A Si atom (in Cl4Si2; bonded to 3 Cl and Si) of the adsorbed product of the step O-H* + O-Si(SiCl3)Cl2* → (O)2Si(SiCl3)Cl* + HCl (earlier: Si2Cl6 binds at O-H and loses Cl as HCl; SiCl3 = trichlorosilyl) on surface-hydroxylated (0001) α-Al2O3 (areal density of bridging OH = 15.3 nm⁻²) (coverage 0.73 per nm²) was studied in r²SCAN+rVV10 (remark: the product may have lower forms), where its shortest Si–Cl bond length equals 2.05 Å, its maximum Si–Cl bond length equals 2.08 Å, its length of the Si–Si bond equals 2.37 Å and its vertical position with respect to the top non-H surface atom prior to adsorption equals 2.9 Å.
Within r²SCAN+rVV10, a Si atom (in Cl3Si; bonded to 3 Cl, and to O of the surface) of the adsorbed product of the step Si2Cl6 → SiCl3* + SiCl3* (SiCl3 = trichlorosilyl) on Ru(0001), with a quarter layer of O in hcp hollows (2×2) (coverage 0.99 per nm²) (remark: the product may have lower forms) is found to have a shortest Si–Cl bond length of 2.02 Å, a maximum Si–Cl bond length of 2.10 Å, a Si–O bond length to the surface of 1.56 Å and a vertical position with respect to the top non-H surface atom prior to adsorption of 1.8 Å.
A Si atom (in Cl3Si; bonded to 3 Cl, and to Ge of the surface) of the adsorbed product of the step Ge-H* + SiCl4 → Ge-SiCl3* + HCl on Ge(100)-(2×1), with one H on each dimer atom (coverage 0.78 per nm²) was studied in r²SCAN+rVV10 (remark: the product may have lower forms), where its shortest Si–Cl bond length equals 2.05 Å, its maximum Si–Cl bond length equals 2.06 Å, its Si–Ge bond length to the surface equals 2.37 Å and its vertical position with respect to the top non-H surface atom prior to adsorption equals 2.1 Å.